Calculated properties

amorphous-phase InGaZnO4, O atom (bonded to 1 In, 1 Ga and 1 Zn at 1.84 to 2.08 Å), defect-free, quenched sample 8 / r²SCAN (remark: such values missed their lab check; a learned potential made the glass) / quadrupole coupling C_Q of ¹⁷O: 5.36 MHz / field-gradient asymmetry η: 0.20
amorphous 2:1:1 indium-gallium-zinc oxide, O atom (bonded to 2 In and 1 Ga; 2.68 Å from the defect) at an O vacancy holding two H (charge 0; as two H on metals; the missing O was bonded to 2 Ga and 1 Zn; nearest metals Ga at 1.9 Å, Zn at 1.9 Å, Ga at 2.2 Å, Ga at 2.8 Å and In at 3.6 Å) / LAK on r²SCAN geometries (remark: such values missed their lab check; a learned potential made the glass; includes a lasting rearrangement of the glass) / quadrupole coupling C_Q of ¹⁷O: 5.34 MHz
unsupported 10-cation-layer HfO2 (011) slab cleaved from the monoclinic P21/c phase, bare / r²SCAN+rVV10 (remark: not checked against measurements; the k-mesh can miss a band edge) / ionisation energy (mean of both faces): 6.34 eV / electron affinity (mean of both faces): 1.85 eV / calculated band gap (counting any surface states): 4.5 eV
free-standing Al2O3(100) (θ parent phase, C2/m, thickness of 6 cation layers), indexed on a 11.8 × 2.9 × 5.6 Å cell, 2×1 cell, with 2 × (O replaced by 2 F) on each face per 33 Å² cell / r²SCAN on r²SCAN+rVV10 geometries (remark: not checked against measurements) / surface energy (mean of both faces, relative to the crystal and free HF and H2O at 0 K): 0.0 J/m² / energy relative to the bulk α (corundum, R-3c) phase and free HF and H2O at 0 K: 53.1 meV per cation / energy of the crystal that it was cut from relative to the bulk α (corundum, R-3c) phase: 54.6 meV per cation / energy change from the bare film (per O replaced by 2 F, taking up HF and giving off H2O, negative if favorable): -0.819 eV / magnitude of the difference between its faces' vacuum levels: 0.00 eV